First-principles data

According to r2SCAN+rVV10, monoclinic CmI2Br (C2/m) has an E_above_hull of 34 meV per atom, an energy of cohesion of 3.81 eV per atom, a mass density of 5.71 g/cm^3, a total magnetic moment of 0.00 μB per formula unit and a ΔH_f (incl. SOC) of -1.646 eV per atom.

At the r²SCAN level, monoclinic Zn2Pd3La2 (C2/m) shows a Fermi-level density of states of 0.57 per eV per atom.

According to r2SCAN+rVV10, monoclinic C11H11ClO3 (P21) has an electron effective mass of 8.50 m0.

At the r²SCAN level, Mn2Pd9In (P4/mmm) shows a net magnetization of 0.83 μ_B/atom.

At the r²SCAN level, hexagonal CuNiSrSi (P-6m2) shows an atomic volume of 18.9 Å³ per atom.

According to HSE06, hexagonal SnAgEr (P63mc) (remark: 4f levels left out) has a computed bandgap energy of 0.00 eV.

According to r2SCAN+U+rVV10, orthorhombic CrFeO2Br2 (Pmm2) has a number of electrons in occupied 4p states per Br atom of 5.4 and an occupied Br 4p band centre relative to the VBM of -2.42 eV.

According to r²SCAN, LaIrPH (P4/nmm) has a number of electrons in occupied 3p states per P atom of 3.4, an occupied P 3p band center relative to the Fermi level of -5.23 eV, a number of electrons in occupied 1s states per H atom of 1.2 and an occupied H 1s band center relative to the Fermi level of -4.30 eV.

At the HSE06 level, triclinic C16H12NiO12 (P-1) shows a computed bandgap energy of 2.86 eV.

According to r²SCAN, orthorhombic ZnAuCa (Pnma) has a spectral extent of optical hyperbolicity of 0.00 eV and an average interband contribution to Im(ε) in the 800–2500 nm range of 30.

According to r2SCAN+U, In2CrF4 (I4/mmm) has a Fermi-level density of states of 0.19 per eV per atom.

According to r²SCAN, EuNi2Cu3 (P6/mmm) has a formation enthalpy of -0.10 eV per atom.